Computed values

1. amorphous oxide of Ga and Zn in the atomic ratio 2:1, Zn atom (neighbours O at 1.92, 1.96, 2.05 and 2.08 Å; nearest metal Ga at 2.82 Å; 5.16 Å from the defect) at an O vacancy (charge +1; the missing O was bonded to 2 Ga and 1 Zn; nearest metals Ga at 1.9 Å, Zn at 2.2 Å, Ga at 2.7 Å, Ga at 3.1 Å and Ga at 3.3 Å): r2SCAN meta-GGA (remark: not checked against measurements; a learned potential made the glass; the isotropic part lacks core polarization; this form is never the stable one in HSE06) isotropic ⁶⁷Zn hyperfine coupling 16.6 MHz, principal ⁶⁷Zn hyperfine value (smallest in size) 15.7 MHz, principal ⁶⁷Zn hyperfine value (middle in size) 16.1 MHz, principal ⁶⁷Zn hyperfine value (largest in size) 18.0 MHz